* Au1 N1 Nb3 (Cmcm, No. 63): r2SCAN meta-GGA bare plasma frequency ωpl 2.99 eV, Fermi velocity vF (rms) 2.92 ×10⁵ m/s, λ × ρ0 17.1 ×10⁻¹⁶ Ω m², lowest Drude plasma frequency 2.49 eV, ħω_p (max) 3.43 eV, ρλ along the most favorable axis 14.0 ×10⁻¹⁶ Ω m²
* Ni1 Sc3 Te2 Zr3 (P-62m, No. 189): r2SCAN meta-GGA bare plasma frequency ωpl 1.81 eV, Fermi velocity vF (rms) 2.00 ×10⁵ m/s, λ × ρ0 35.7 ×10⁻¹⁶ Ω m², lowest Drude plasma frequency 0.90 eV, ħω_p (max) 2.87 eV, ρλ along the most favorable axis 15.9 ×10⁻¹⁶ Ω m²